Simulation summary

HSE06 (partly with r2SCAN force constants) + T-matrix and Boltzmann transport run on wurtzite zinc oxide, Si substituting for Zn, charge state +2, free-carrier scattering neglected, defect concentration 1 × 10²⁰ cm⁻³, directionally averaged (remark: the same calculation in r2SCAN missed its lab check on dopants that give free carriers; the defect's scattering is probably a little low) finished: k_L (T = 200 K) = 58.1 W m-1 K-1, k_L (T = 400 K) = 28.0 W m-1 K-1, k_L (T = 600 K) = 18.2 W m-1 K-1
HSE06 (partly with r2SCAN force constants) + T-matrix and Boltzmann transport run on zinc-blende boron arsenide, Sb substituting for B, charge state +2, free-carrier scattering neglected, defect concentration 1 × 10²⁰ cm⁻³ (remark: the same calculation in r2SCAN missed its lab check on dopants that give free carriers; from a small supercell, whose images affect the defect strongly) finished: k_L (T = 200 K) = 190 W m-1 K-1, k_L (T = 400 K) = 130 W m-1 K-1, k_L (T = 600 K) = 106 W m-1 K-1
PBEsol (partly with r2SCAN force constants) + T-matrix and Boltzmann transport run on rutile tin dioxide (space group No. 136), Hf substituting for Sn, isotropic average, with 1e20 neutral defects per cm³ (remark: the same calculation in r2SCAN missed its lab check) finished: k_L (T = 200 K) = 48.6 W m-1 K-1, k_L (T = 400 K) = 23.4 W m-1 K-1, k_L (T = 600 K) = 15.3 W m-1 K-1
PBEsol (partly with r2SCAN force constants) + T-matrix and Boltzmann transport run on C (space group Fd-3m), interstitial Mg, neutral, 1e20 defects/cm³ (remark: the same calculation in r2SCAN missed its lab check; from a small supercell, whose images affect the defect strongly) finished: k_L (T = 200 K) = 927 W m-1 K-1, k_L (T = 400 K) = 371 W m-1 K-1, k_L (T = 600 K) = 314 W m-1 K-1